Formula	Symmetry	System	Method	Remark	Result
Al6NP4As	Pm	Te substituting for P (site 4 of 4), 1 in 8	DFT (r2SCAN)	-	lattice parameter along the a axis 6.563 Å; cell parameter along the b axis 3.811 Å; unit-cell edge length c 9.337 Å; mean distance between the dopant and its 4 nearest neighbours 2.614 Å; relative variation of the volume per atom 3.029 %
Mg2Zn3SSe4	Imm2	(010) surface, 8.1 Å film	HISS	-	valence band maximum below the vacuum level 6.87 eV
orthorhombic MnB (001) surface	Cmcm, no. 63	17.6 Å thick film	DFT (PBEsol)	-	total magnetic moment per atom 0.89 μB per atom
orthorhombic Cd4SSe2Te	Pma2, no. 28	neutral S antisite on the Se site (S_Se) (site 1 of 2), supercell size: 32 atoms	DFT (r2SCAN)	-	calculated largest energy gap near the Fermi level 0.844 eV; calculated energy gap between occupied and unoccupied states 0.844 eV
rhombohedral Pt5Cu3	R-3m, no. 166	neutral Pt-site vacancy (V_Pt) (site 1 of 3), supercell size: 32 atoms	hybrid DFT (HSE06)	-	near-Fermi-level density of states (DOS, window half-width ≈ 0.4 eV) 0.479 states/eV per atom
hexagonal CaNi3Al2	P6/mmm, no. 191	Sr-on-Ca substitution (Sr_Ca), 1 out of 6	DFT (PBEsol)	-	substitutional energy 0.48 eV
tetragonal TaMnIr2	P4/mmm, no. 123	neutral Ta antisite on the Mn site (Ta_Mn), supercell size: 32 atoms	MS-B86bl	-	near-Fermi-level density of states (DOS, window half-width ≈ 0.4 eV) 0.650 states/eV per atom; electron spin polarization in an energy window around EF -25.22 %; net μ_spin per cell 12.97 μ_B; maximum atom-resolved spin moment 2.529 μ_B
Sc3RuPt2	-	slab cut parallel to the (10-10) plane, thickness ≈ 12 Å, indexed as {211} in the underlying cubic cell, Ir substituted for the outermost Pt	DFT (PBEsol)	doubtful	near-Fermi-level density of states (DOS, window half-width ≈ 0.2 eV) 0.617 states/eV per atom